Task: estimate the rev-vdW-DF2 result for CH₃N(CH₃)CH₂CHN(CH₃)CH₃(ads) → CH₃N(CH₃)CHCH₂(ads) + N(CH₃)₂(ads) on NiAl(100) with Al termination.
Answer: C–N distance in the transition state, breaking bond 2.22 angstrom, rigid-slab imaginary frequency at the first-order saddle point, given as a positive number 245 cm^-1, Q_ads^TS (Bader, net) -1.14 e and zero-point energy contribution to the forward activation barrier -0.13 eV